According to PBEsol, chlorine atoms randomly occupying silicon lattice sites in NiSi₂ (Fm3̄m) (c = 12.1/100 per lattice site, or 18% relative to Si sites only) (remark: the lattice partly rebuilt itself on relaxing; a cell changed shape, which a film might not allow) has a r.m.s. atomic displacement √⟨u²⟩ relative to the lattice sites of 0.67 Å and a largest principal strain against the perfect crystal at equal volume, in any cell, uncertain by up to 2 points of 6.9 %.